Calculated properties

TASK on r2SCAN+rVV10 geometries gives Zr-doped 2H-MoS2 (P63/mmc) with 4.17% of Mo sites substituted (7.7×10²⁰ cm⁻³) (bulk layered host at its undoped r2SCAN+rVV10 lattice constants, regularly spaced neutral dopants, without spin-orbit effects) (remark: not checked against measurements; its carriers just fill a band of the ordered array, and might be free in a random alloy) a shift caused by doping in the lowest of the levels split from the top of the valence band of -0.684 eV, a spectral weight w of the lowest-lying state split from the VB edge of 11 %, a doping-induced shift of the second-lowest sublevel of the split valence band edge of 0.136 eV and a Bloch spectral weight of the second level of the split VBM in order of increasing energy of 86 %. rev-vdW-DF2//r2SCAN+rVV10 gives the etch step (*Ge)GeF3 + H2O(g) → *GeH + GeF3(OH)(g) (H2O breaking the last Ge-Ge back bond; once the site has reacted with 2 HF) on (111)-oriented germanium in which every top surface atom carries one H atom (in-plane cell area of 1.25 nm²) (remark: not checked against measurements) an initial-state adsorption energy Ead (negative for binding) of -0.30 eV. PW6B95-D3(BJ)//ωB97X-D3(BJ) predicts that the oxidative addition reaction CoH(PF3)3 + Si2H6 → CoH(SiH3)2(PF3)3 in the gas phase (remark: the same calculation in ωB97M-V missed its lab check on activation energies) has an enthalpy of activation at 298 K (singlet pathway, from separated reactants) of -29.2 kJ/mol. LC-ωPBE-D3(BJ)/SMD//B3LYP-D4 with no outer waters predicts that the aqueous conversion of [Cd(C2O4)(OH)(H2O)2]⁻ (distorted trigonal bipyramidal, singlet, ligand bound by 2 carboxyl O) to [Cd(C2O4)(OH)(H2O)]⁻ (tetrahedral, singlet, ligand bound by 2 carboxyl O) (balanced by liquid water; ligand, in any protonation state: oxalate) (remark: not checked against measurements) has a standard Gibbs free energy change at 25 °C of -1.6 kJ/mol.